HfTi$_{3}$Si$_{4}$ (space group P2$_{1}$/m, monoclinic) by LDA → DOS near E$_{F}$ (about ±0.4 eV) 0.397 states/eV per atom
W$_{4}$Hf$_{3}$Si$_{5}$ (space group Cm, monoclinic), -0.75% (001) biaxial strain by GGA-PBE → DOS near E$_{F}$ (about ±0.4 eV) 0.498 states/eV per atom, strain energy E$_{s}$ 1.540 meV/atom, avg. in-plane stress (+ = tension) -2.017 GPa
MnFe$_{2}$PdNi$_{8}$ (space group P4mm, tetragonal) by WC → DOS near E$_{F}$ (about ±0.4 eV) 0.839 states/eV per atom, spin polarization ratio near the Fermi energy -43.00 %, maximum local spin moment 3.262 Bohr magnetons
Co$_{2}$Ni$_{3}$Si$_{10}$ (space group Immm, orthorhombic), +3% strain along the [100] axis, no transverse cell relaxation by r²SCAN (remark: doubtful: the average over energy may be far from the value at the Fermi level itself, and can even change the other way) → DOS near E$_{F}$ (about ±0.4 eV) 0.160 states/eV per atom